DFT results

With PET-OMAD-S (machine-learned potential), we obtain for In4PSb3 (space group R3m) a volume per atom of 32.2 Å^3/atom.
With DFT (PBEsol), we obtain for CaIn2Te4 (space group Cccm) a volume per atom of 32.9 Å^3/atom.